[HSE06 on r2SCAN geometries] germanium (Ge) [Fd-3m], Au substituting for Ge at the Lomer dislocation, Burgers vector 1/2⟨110⟩, line along ⟨110⟩, glide plane (001), core structure: 5/7 ring, one defect per 16.1 Å of line (remark: the same calculation in r2SCAN missed its lab check in Si; may be much too strong, as the cell's other dislocations add to the shear; an electronic state is unsure; the crystal between the cell's cores is strongly sheared): defect–dislocation binding energy at EF = EV + 0.05 eV, positive for attraction = 0.83 eV, defect–dislocation binding energy at EF = EV + 0.14 eV, positive for attraction = 0.99 eV